Simulation summary

According to EAM (force field), tetragonal PtPd2 (space group #139) has a cell volume per atom of 14.7 Å3/atom. At the mBEEF level, rhombohedral La2Al2S (space group #166) shows a near-Fermi-level density of states (DOS, window half-width ≈ 0.2 eV) of 0.395 states/eV per atom. According to r2SCAN-L, orthorhombic LaCuGa (space group #44) has a near-Fermi-level density of states (DOS, window half-width ≈ 0.4 eV) of 0.593 states/eV per atom. At the DFT (LDA) level, orthorhombic Pd2Al (space group #36) (on the lattice of Au2Al) shows a near-Fermi-level density of states (DOS, window half-width ≈ 0.2 eV) of 0.363 states/eV per atom. According to SG4, triclinic ZnCd2Al2S6 (space group #1) has a theoretical Eg^dir of 2.250 eV. At the N12 level, monoclinic CsKGe2F6 (space group #6) shows a theoretical band gap of 3.86 eV. According to LDA (VWN), tetragonal Ta3Co (space group #123) has a near-Fermi-level density of states (DOS, window half-width ≈ 0.2 eV) of 0.933 states/eV per atom and a mean Fermi speed of 3.807 10⁵ m/s. At the PET-OMAD-S+D3(BJ) (machine-learned potential) level, monoclinic GaI (space group #12) shows a lowest zone-center optical phonon frequency (negative if imaginary) of 21.74 1/cm. At the DFT (PBEsol) level, rhombohedral Ni2SnSb (space group #166) (on the lattice of Au2SnSb) (remark: without LO-TO splitting) shows a highest optical phonon frequency at Γ of 247 1/cm. According to HSE03, monoclinic ordered Mg0.75Hg0.25Te (space group #6) (on the lattice of Cd3HgTe4) has a theoretical band gap of 1.59 eV. According to PBEsol+DMFT, trigonal Hf3NbBi2P2 (space group #156) has a long-time d-shell moment in the paramagnet (maximum over sites) of 0.123 μ_B, a largest unscreened (instantaneous) d-shell local moment of 1.759 μ_B and a quasiparticle mass renormalization of 1.055. According to DFT (PBEsol), trigonal ZnPbSnSe3 (space group #156) has a theoretical density of 7.196 g cm⁻³, a mean nearest-neighbour (NN) spacing of 2.831 Å, an a-axis length of 4.070 Å, a unit-cell parameter c of 10.11 Å and an average Zn-site bond length (6 nearest neighbors) of 2.718 Å. At the SOGGA level, tetragonal LaNiAl3 (space group #107) shows a stiffness matrix element C33 of 143.9 GPa, a stiffness matrix element C44 of 55.57 GPa, a Drude ħω_p (rms average over x, y and z) of 4.295 eV, a bare in-plane plasma frequency ωp,ab of 4.413 eV, a Drude plasma energy ħω_p along the c axis of 4.050 eV and a ρ × λ (directional average) of 13.61 10⁻¹⁶ Ω m². At the DFT (r2SCAN) level, trigonal Cd6Se5Te (space group #156) (remark: without LO-TO splitting) shows a highest optical phonon frequency at Γ of 198 1/cm. At the PBEsol+SOC level, tetragonal HfAu (space group #123) shows a cell volume per atom of 18.5 Å3/atom. According to rVV10, trigonal HfSSe (space group #156) (-1% biaxial strain in the (0001) plane) has a lowest zone-center optical phonon frequency (negative if imaginary) of 14.98 1/cm.